Computed values

GGA-PBEsol predicts that a H_O center in wurtzite BeO [P63mc] (1 in 36) has a net spin magnetization integrated over the cell of 1 μB and a largest atomic spin magnetic moment of 0.075 μB. GGA-PBEsol predicts that a Zn_Al center (site 3 of 3) in scandium indium aluminum nitride (Sc2InAl3N6) [Pmm2] (1 in 12) (remark: doubtful: the moment doesn't fit the electron count, so bands are partly filled on this k-mesh) has a net spin magnetization integrated over the cell of 0.623 μB and a largest atomic spin magnetic moment of 0.096 μB. PBEsol+SOC predicts that an As_Te center in YLaO2Te [I4mm] (1 in 5) has a net spin magnetization integrated over the cell of 0.914 μB and a largest orbital moment magnitude on any atom of 0.028 μB. r²SCAN gives Br substituting for O (site 1 of 2) in Al2O3 [Pbcn] (1 in 24) a net spin magnetization integrated over the cell of 1 μB and a largest atomic spin magnetic moment of 0.068 μB. MS1 predicts that a Se_Br center in AcOBr [P4/nmm] (25% Se) has a net spin magnetization integrated over the cell of 1 μB and a largest atomic spin magnetic moment of 0.474 μB. DD-RSH-CAM gives a La_V center in scheelite-type VLuO4 (12.5% La) a net spin magnetization integrated over the cell of 2 μB. HSEsol predicts that a Mn_Co center in ε-Co3N (1 in 18) has a net spin magnetization integrated over the cell of 26 μB and a largest atomic spin magnetic moment of 3.173 μB. r²SCAN gives a Zr_Ti center in TiWNiCu intermetallic [P4mm] (25% Zr) (remark: doubtful) a net spin magnetization integrated over the cell of 1.391 μB and a largest atomic spin magnetic moment of 0.568 μB.